DFT results

r2SCAN meta-GGA gives single H adsorbate per surface cell on the (010) surface of MnP-type PdSi (surface cell area 137 Å²) a mean Si–H bond distance across the interface between added atoms and substrate of 1.49 Å. r2SCAN meta-GGA predicts that Si-terminated fluorite NiSi2(111) with one adsorbed H atom per cell (cut with its top layer 0.78 Å above the next (Ni) layer, 151 Å² surface cell) has a mean Si–H bond distance across the interface between added atoms and substrate of 1.49 Å. r2SCAN meta-GGA gives C54 TiSi2(001) with one adsorbed H atom per cell (157 Å² surface cell, with a the shortest axis and c the longest) (remark: the bare face reconstructs in this cell) a mean Si–H bond distance across the interface between added atoms and substrate of 1.64 Å and a mean Ti–H bond distance across the interface between added atoms and substrate of 2.01 Å.